First-principles data

AlGa$_5$As$_2$Sb$_4$ [C222, no. 21] by PET-OMat-S (machine-learned potential) -> bulk modulus B$_0$ 48 GPa
CdZn4S4Te [R3m] by DFT (PBE) -> bulk modulus B$_0$ 58 GPa